Computed values

With PBEsol+DMFT, we obtain for a sheet of Cu2MoSe4 [P-42m] (1 layer) a largest persistent d-electron local moment in the paramagnet of 0.039 μB and an instantaneous d-shell moment (maximum over sites) of 1.752 μB.
Calculations on neutral V_Co in tetragonal Mn₂CoAl₃ [P4/mmm, #123] (cell size N_atoms = 24) with PBEsol+DMFT yield a largest persistent d-electron local moment in the paramagnet of 2.596 μB and an instantaneous d-shell moment (maximum over sites) of 2.989 μB.